According to DFT-PBEsol, cubic HgNiRhCd in F-43m, #216 has a C44 of 85.27 GPa, a νH of 0.363, a longitudinal sound velocity vl (polycrystalline) of 4.153 km/s, a polycrystalline shear wave velocity of 1.924 km/s and a θD from the mean sound velocity of 259.1 K.
According to GW (G₀W₀@r2SCAN), stannite-type ZnAg2GeSe4 has a calculated smallest direct gap of 0.770 eV.
According to DFT-PBEsol, orthorhombic InZn4La in Cmmm, #65 (on the lattice of LaCu4In) has a DOS within ~0.2 eV of EF of 0.277 states/eV per atom, a ħω_p (directional average) of 4.236 eV and a ρ0λ averaged over transport directions of 19.70 10⁻¹⁶ Ω m².
According to DFT-PBEsol, hexagonal SnRu3CaGe in P-6m2, #187 has a cell volume per atom of 18.1 Å³ per atom.
At the vdW-DF level, HfV2Rh9 in P-3m1 (+1.6% biaxial strain in the (0001) plane, other dimensions held) shows a DOS within ~0.4 eV of EF of 0.804 states/eV per atom.
At the PET-OMat-S+D3(BJ) (machine-learned potential) level, CsTl2NbTe4 in I-42m shows an incompressibility of 16 GPa.
According to DFT (LDA), NiCuTe in F-43m (at 20 GPa) has a lowest optical-branch frequency at the BZ center (negative for an imaginary mode) of 178.2 cm^-1.
At the AM05 level, VWB2 in Amm2 (at 10 GPa) shows a DOS within ~0.2 eV of EF of 0.421 states/eV per atom and a Fermi-surface average of vF of 4.978 10⁵ m/s.
According to HSE03, tetragonal HgBaAsH in P4/nmm, #129 (-1% biaxial strain in the (001) plane) has a DOS within ~0.2 eV of EF of 0.066 states/eV per atom, an elastic strain energy of 1.012 meV atom⁻¹ and an average in-plane stress (σxx + σyy)/2 (tensile > 0) of -0.719 GPa.
At the r2SCAN+rVV10 level, monoclinic PbCdCu2STe3 in Cm, #8 shows a DOS within ~0.2 eV of EF of 0.206 states/eV per atom.
According to rMS-RPBEl, rhombohedral Mg2SeTe in R3m, #160 has a ΔE relative to P3m1 of 4.23 meV atom⁻¹.
At the DFT-PBEsol level, cubic CuPdLaY in F-43m, #216 shows a θD from the mean sound velocity of 206.2 K.
According to DFT-r2SCAN, orthorhombic Au2RbCsF8 in Imm2, #44 (remark: doubtful: two programs disagree under PBEsol) has a calculated bandgap energy of 2.88 eV.
According to PBEsol+DMFT, tetragonal VTiN in P4/nmm, #129 has a max. long-lived d moment (PM state) of 0.168 Bohr magnetons, a largest instantaneous d-electron local moment of 1.853 Bohr magnetons and an effective mass enhancement of 1.262.
At the DFT-r2SCAN level, SrFI in P4/nmm shows a formation energy per atom of -3.23 eV per atom.
According to DFT-PBEsol, tetragonal ZnPb4S3Se2 in I4mm, #107 (remark: doubtful) has a direction-averaged optical dielectric constant of 17.33 and a n∞ (orientational average) of 4.163.